Compound & Case & Functional & Remark & Result \\
\hline
O impurity at the hcp Ru (11$\bar{2}$1)[1$\bar{1}$00] symmetric tilt GB & interstitial occupancy, solute areal density of 2.39×10¹⁴ cm⁻² & r2SCAN + Landauer transport & this method missed its lab check on pure metals' clean boundaries & additional specific resistance due to the solute 0.163 fΩ m²; RA 0.559 fΩ m²; 1 − T̄ (T̄ = mean electron transmission probability) 46.7 %; area-normalized Landauer conductance 0.8353 ×10¹⁵ S/m² \\
Si solute at the fcc Cu Σ3 (112)[1$\bar{1}$0] STGB & substitutional at Cu site, 1.6 solute atoms/nm² & r2SCAN + Landauer transport & this method missed its lab check on pure metals' clean boundaries; may not be converged & additional specific resistance due to the solute 0.086 fΩ m²; RA 0.191 fΩ m²; 1 − T̄ (T̄ = mean electron transmission probability) 17.7 %; area-normalized Landauer conductance 0.9273 ×10¹⁵ S/m² \\
C at the asymmetric 61.9° grain boundary (1 -5 5)/(-7 -1 1) (Σ17) in bcc Mo & lowest arrangement found, 5.64 solute atoms per nm² & LAK + Landauer transport & the same calculation in r2SCAN missed its lab check on pure metals' clean boundaries; a lower structure may exist & additional specific resistance due to the solute 0.357 fΩ m²; RA 1.38 fΩ m²; electron reflection coefficient R (mean), (1 $\bar{5}$ 5) side incidence 60.5 %; electron reflection coefficient R (mean), ($\bar{7}$ $\bar{1}$ 1) side incidence 62.8 %; area-normalized Landauer conductance 0.4463 ×10¹⁵ S/m² \\
Ti on the Ru site at the Σ3 (112)[1$\bar{1}$0] symmetric tilt grain boundary of CsCl-type RuAl & number of solute atoms per unit GB area = 4.59 nm⁻² & PBEsol + Landauer transport & the same calculation in r2SCAN missed its lab check on pure metals' clean boundaries; the solute changed the boundary's structure; may not be converged & additional specific resistance due to the solute 1.05 fΩ m²; RA 1.67 fΩ m²; 1 − T̄ (T̄ = mean electron transmission probability) 69.6 %; area-normalized Landauer conductance 0.4157 ×10¹⁵ S/m² \\